We ran DFT (PBEsol) on Sc16MgIrGa6Al8 (space group Fm-3m) and found that its magnetic moment is 0.00 μB per atom.